{"compound": "rhombohedral GeSi13", "space_group": "R3m, No. 160", "method": "TPSS", "remark": "doubtful: it includes the strain energy of another functional's geometry", "formation energy from the elements [eV atom⁻¹]": 0.00}